* La2CoPd (space group Amm2): DFT-r2SCAN formation energy -0.35 eV per atom
* Ca7Ni11In2 (space group P-3m1): DFT-PBE formation energy -0.18 eV per atom